Simulation summary

KCN [Pmmn] | vdW-DF3-opt1 | ΘD (elastic) 235.2 K; vs expt.: KCN (NaCl structure, Fm-3m): Debye temperature 123 K (from elastic constants, from measured elastic constants)